DFT results

According to PBEsol, orthorhombic Ru₅Ni₃Ge₄ [Pmm2] (lattice fixed to that of Co₅Ni₃Ge₄) has a DOS near EF (about ±0.4 eV) of 0.799 states/eV per atom.
According to PBEsol, monoclinic Zr₄Cr₃N₇ [C2/m] (ε_[100] = -2%, uniaxial) has a DOS near EF (about ±0.4 eV) of 0.346 states/eV per atom, a spin polarization near the Fermi level of -3.18 %, a maximum site-projected spin moment of 2.515 μ_B, a strain energy per atom of 5.586 meV atom⁻¹ and a σ (uniaxial, tension positive) of -8.393 GPa.
At the PBE level, SrNiO2 [Pnma] shows a DOS near EF (about ±0.4 eV) of 0.456 states/eV per atom, a spin polarization near the Fermi level of -40.17 % and a maximum site-projected spin moment of 1.105 μ_B.
At the optB86b-vdW level, orthorhombic TiMoN [Fdd2] shows a DOS near EF (about ±0.4 eV) of 0.726 states/eV per atom.
At the PBE level, tetragonal CuCdO₂ [P4/nmm] shows a DOS near EF (about ±0.4 eV) of 0.416 states/eV per atom.
At the LDA level, monoclinic As₄SeS [Pc] shows a DOS near EF (about ±0.4 eV) of 0.379 states/eV per atom.
According to TPSS, orthorhombic HfVCo₂Si₂ [Pmc2₁] has a DOS near EF (about ±0.4 eV) of 0.725 states/eV per atom.
At the GFN1-xTB (tight binding) level, PbSi5C3Ge3 [P3m1] (+1.5% uniaxial strain along [1-100]) shows a DOS near EF (about ±0.4 eV) of 0.104 states/eV per atom, a strain energy per atom of 1.444 meV atom⁻¹ and a σ (uniaxial, tension positive) of 1.745 GPa.
According to LDA, monoclinic HfTiSi₃Ge [Cm] has a DOS near EF (about ±0.4 eV) of 0.320 states/eV per atom.
According to GFN1-xTB (tight binding), orthorhombic WMo₂VS₈ [Imm2] (under biaxial strain of -3.6% in the (010) plane) (remark: doubtful: it relaxed to a cell whose proportions differ from the given one's by over 8%) has a DOS near EF (about ±0.4 eV) of 0.355 states/eV per atom, a strain energy per atom of 24.44 meV atom⁻¹ and a mean biaxial stress (tension positive) of -6.971 GPa.
At the rSCAN level, monoclinic CdMn₂O₃ [C2/m] (opposite spins on successive (010) layers) (remark: doubtful) shows a DOS near EF (about ±0.4 eV) of 0.070 states/eV per atom.
According to r2SCAN+rVV10, IrNi7Si4 [P-3m1] has a DOS near EF (about ±0.4 eV) of 0.497 states/eV per atom.
At the LDA level, tetragonal MgCd₂Mn₃Te₆ [P4/mmm] (under 3 GPa) shows a DOS near EF (about ±0.4 eV) of 0.457 states/eV per atom, a spin polarization near the Fermi level of -21.55 % and a maximum site-projected spin moment of 4.347 μ_B.
At the PBE+D3(BJ) level, trigonal WVS₃Se [P3m1] shows a DOS near EF (about ±0.4 eV) of 0.293 states/eV per atom, a spin polarization near the Fermi level of -13.42 % and a maximum site-projected spin moment of 0.709 μ_B.
At the LDA level, Ga3Al3N4Sb2 [P3m1] (at 2 GPa) (remark: doubtful: the average over energy may be far from the value at the Fermi level itself, and can even change the other way) shows a DOS near EF (about ±0.4 eV) of 0.218 states/eV per atom.
According to PBE, monoclinic TaNbC₂ [C2/m] (C2/m site ordering) has a DOS near EF (about ±0.4 eV) of 0.342 states/eV per atom and a total-energy difference E − E(ordered Cm) of 0.600 meV atom⁻¹.
According to PBEsol, rhombohedral RuCo₂Ni₂Si₁₀ [R3̄m] has a DOS near EF (about ±0.4 eV) of 0.258 states/eV per atom.
At the PW91 level, tetragonal Mn₂CuAgIn₈ [P422] shows a DOS near EF (about ±0.4 eV) of 0.483 states/eV per atom and a maximum site-projected spin moment of 3.578 μ_B.
At the PBE level, orthorhombic MgCdW₂O₆ [Pmn2₁] (under biaxial strain of -3.6% in the (010) plane) (remark: doubtful: the average over energy may be far from the value at the Fermi level itself, and can even change the other way) shows a DOS near EF (about ±0.4 eV) of 0.358 states/eV per atom.
According to LDA, TaTi2C2Si [P3m1] (remark: doubtful: the average over energy may be far from the value at the Fermi level itself, and can even change the other way) has a DOS near EF (about ±0.4 eV) of 0.338 states/eV per atom.
At the revPBE level, orthorhombic Ta₂WMoSi₈ [Cmm2] (under biaxial strain of -1% in the (100) plane) shows a DOS near EF (about ±0.4 eV) of 0.233 states/eV per atom.
According to LDA, rhombohedral YFe₃ [R3̄m] (ε_[0001] = +1.5%, uniaxial) has a DOS near EF (about ±0.4 eV) of 1.174 states/eV per atom and a spin polarization near the Fermi level of -25.38 %.
According to PBEsol, trigonal TiTaNbC₃ [P3̄m1] has a DOS near EF (about ±0.4 eV) of 0.315 states/eV per atom.
According to PBEsol, orthorhombic Si₇Ge₃Sn₄ [Imm2] has a DOS near EF (about ±0.4 eV) of 0.105 states/eV per atom.
According to PBEsol, Co4B3 [C2/c] has a DOS near EF (about ±0.4 eV) of 0.950 states/eV per atom, a spin polarization near the Fermi level of -23.62 % and a maximum site-projected spin moment of 0.315 μ_B.
According to SCAN, Ge2Si5C5 [P3m1] has a DOS near EF (about ±0.4 eV) of 0.201 states/eV per atom.
According to PBEsol, trigonal In₄Al₂N₃As₃ [P3m1] has a DOS near EF (about ±0.4 eV) of 0.118 states/eV per atom.
At the PBE level, MnPdGe [P-62m] (spins ferromagnetic) shows a DOS near EF (about ±0.4 eV) of 0.434 states/eV per atom, a spin polarization near the Fermi level of -43.76 % and a maximum site-projected spin moment of 3.423 μ_B.
According to PBE, Hf5C5O2 [C2/m] has a DOS near EF (about ±0.4 eV) of 0.154 states/eV per atom.
At the WC level, C14 Laves phase TaCo₂ (spin-restricted) shows a DOS near EF (about ±0.4 eV) of 1.449 states/eV per atom.
At the rVV10 level, Ti2PdZn [P4/mmm] (on the lattice of Mn2PdZn) shows a DOS near EF (about ±0.4 eV) of 1.071 states/eV per atom.
According to PBEsol, orthorhombic Pt₁₀In₂CS [Pmmm] (under 6 GPa) has a DOS near EF (about ±0.4 eV) of 0.380 states/eV per atom.